* CaCu2O4 [I41/a]: r2SCAN+U with independent particles and r2SCAN+U's gap, at long wavelengths IPA birefringence Δn(0) in the static limit 0.722, zero-frequency IPA refractive index n(0) 2.92
* Fe4Co3Sn [R-3m]: PBEsol ρel-ph (T = 300 K, lowest-resistivity direction) 10.97 micro-ohm cm, mean spin polarisation of the phonon-limited current 96 %, magnitude of the mean phonon-limited current spin polarization 96 %, maximum spin polarization of the phonon-limited current over all directions 97 %
* WSbOF9 [P4/n]: r2SCAN+rVV10 mass density 5.16 g cm⁻³, energy relative to competing phases -4 meV/atom, crystal binding energy relative to isolated atoms 4.47 eV per atom
* chalcopyrite CuBS2: r²SCAN average volume per atom 14.1 A^3/atom
* (SOF3)(BF4) [R3m]: r2SCAN+rVV10 incompressibility 23 GPa
* ThCuSi [P63/mmc]: Meep, on r2SCAN dense L/S contrast of the mask 93.9 %, mask-induced best-focus difference between two pitches 6.3 nm
* CoHfTe [F-43m]: r2SCAN, from the Fermi surface mean free-carrier plasma frequency ωpl 4.18 eV
* Mg6Sn2Sb [P-3m1], (10-10) surface: r²SCAN work function Φ 3.38 eV
* 1T-PtS2 [P-3m1], carriers: electrons: PBEsol, with HSE06's band energies electron mobility along the highest-mobility axis (full matrix elements) 380 cm² V⁻¹ s⁻¹, μn in the basal plane of a hexagonal, trigonal or tetragonal structure 380 cm² V⁻¹ s⁻¹, electron mobility along the c axis of a tetragonal, trigonal or hexagonal crystal 340 cm² V⁻¹ s⁻¹, weighted electron mobility μ(m*_DOS/me)^(3/2) 690 cm² V⁻¹ s⁻¹, τm (electrons) 78 fs, absolute value of the Seebeck coefficient S at n = 10¹⁸ cm⁻³ (n-type, same model) 470 μV K⁻¹
* Nb6GaAs [Pm-3]: anisotropic Eliashberg theory in r2SCAN Tc within anisotropic Migdal-Eliashberg theory at the r2SCAN level 24.7 K
* CuSbI [R-3m]: r2SCAN+rVV10 incompressibility 23 GPa
* Te3Se3 [R-3]: r2SCAN+rVV10 E_f 0.01 eV per atom
* Li3BeGeP3 [Cm], (100) surface: r²SCAN (remark: may be polar) E_surf 0.64 J m-2
* ZrTi2Nb4In [P4/mmm]: isotropic Eliashberg theory in r2SCAN r2SCAN-based critical temperature within the isotropic Migdal–Eliashberg formalism 8.9 K
* CaAs2O6 [P-31m], (11-22) facet: r2SCAN+rVV10 E_surf 1.12 J m-2
* ZnGa2SnN4 [I-42m], (102) facet: r²SCAN VBM depth below vacuum 5.29 eV